DFT results

compound, symmetry, functional, volumetric mass density [g/cc], atomization energy per atom [eV/atom]
Gd16O21, "R3, no. 146", r2SCAN meta-GGA, 7.48, 6.82